Computed values

When Ca4NH5 [R-3m] is calculated with HSE, the calculated electronic band gap is 1.66 eV.
We ran HSE on F6 Mg2 Pb1 [P4/mmm] and found that its calculated electronic band gap is 6.74 eV.
When O9 Ti1 V3 [C2/m] is calculated with HSE, the calculated electronic band gap is 1.38 eV.
When Al1 In1 Te3 [Cm] is calculated with HSE, the calculated electronic band gap is 1.30 eV.
When thortveitite-type YPS is calculated with HSE, the calculated electronic band gap is 6.62 eV.
We ran HSE06 with spin-orbit coupling on Tl2GeAs2S6 [P-3] and found that its calculated electronic band gap is 1.30 eV.
We ran HSE06+D3 on ScInS3 [Cmc21] and found that its calculated electronic band gap is 2.61 eV.
When K2Te2 [P63/mmc] is calculated with HSE, the calculated electronic band gap is 1.50 eV.
We ran HSE06 with spin-orbit coupling on Cd1 Cu1 Ga1 S3 [Cm] and found that its calculated electronic band gap is 1.46 eV.
When Li3 Pd1 Sr1 [P21/m] is calculated with r²SCAN, the calculated electronic band gap is 0.00 eV.
When Ba8 H2 O1 Sb4 [I4/mmm] is calculated with HSE, the calculated electronic band gap is 1.18 eV.
When Cd9 Rh4 Tb11 [Cmmm] is calculated with r²SCAN (remark: 4f levels left out), the calculated electronic band gap is 0.00 eV.
When Fe3 Ga2 [R-3m] is calculated with r²SCAN, the calculated electronic band gap is 0.00 eV.
We ran HSE on double perovskite Cs2AgInF6 and found that its calculated electronic band gap is 4.09 eV.
We ran r²SCAN on Ti5Al2C3 MAX phase and found that its calculated electronic band gap is 0.00 eV.
We ran HSE on Ba1 Cd1 O1 Se1 [Cmcm] and found that its calculated electronic band gap is 2.18 eV.
When Al4 As4 Cd1 Se1 [R3m] is calculated with r2SCAN+rVV10, the calculated electronic band gap is 1.87 eV.
When Ir1 S1 Sb1 [Pca21] is calculated with DD-r2SCANH with spin-orbit coupling, the calculated electronic band gap is 1.61 eV.
When potassium metaantimonate [R-3] is calculated with HSE, the calculated electronic band gap is 4.72 eV.
When Co5 Ge1 [Cmmm] is calculated with r²SCAN, the calculated electronic band gap is 0.00 eV.
When B3 Li1 S6 Sr1 [Cc] is calculated with HSE, the calculated electronic band gap is 3.87 eV.
We ran HSE on Sr9Cu2Zn4O14 [C2/m] and found that its calculated electronic band gap is 3.60 eV.
When Ga1 N4 Na1 Sn2 [I-42m] is calculated with DD-r2SCANH with spin-orbit coupling, the calculated electronic band gap is 1.79 eV.
When CePtSb [F-43m] is calculated with HSE, the calculated electronic band gap is 1.00 eV.
We ran r²SCAN on As3 In1 Rh4 [Imm2] and found that its calculated electronic band gap is 0.00 eV.
When Cs2 Ga1 Li3 O4 [Ibam] is calculated with HSE, the calculated electronic band gap is 5.51 eV.
We ran HSE on H1 O3 Rb1 Se1 [P-1] and found that its calculated electronic band gap is 5.80 eV.
When B1 H3 Li1 [C2/m] is calculated with HSE, the calculated electronic band gap is 6.23 eV.
We ran HSE on Ag3 K2 Rb1 Sb2 [R-3m] and found that its calculated electronic band gap is 1.64 eV.
We ran r²SCAN on K1 Mo3 Se3 [P63/m] and found that its calculated electronic band gap is 0.00 eV.
We ran evGW0 on Ba8Bi4O17 [Cm] and found that its calculated electronic band gap is 2.50 eV.
In the lab, Bi2O3 (P-421c) shows a band gap of 2.58 eV (β, indirect). We ran HSE06 with spin-orbit coupling on Bi2O3 [P-421c] and found that its calculated electronic band gap is 2.40 eV.